r²SCAN run on L12 FeNi3 (space group Pm-3m), dilute Rh solute (remark: it replaces Ni) finished: solution enthalpy at the solid solubility limit = 0.08 eV, solute misfit volume = 4.5 Å³ per solute atom, impurity magnetic moment = 0.7 μB
r2SCAN+rVV10 run on In4As3Se (space group No. 121), dilute Mg impurity (remark: it replaces In) finished: solution enthalpy at the solid solubility limit = -0.01 eV, solute misfit volume = -13.2 Å³ per solute atom